compound  space group  case  functional  median optical transition energy E_med [eV]
NaYSSe  R3m  +4.5% shear strain between [0001] and [1-100]  LDA  5.374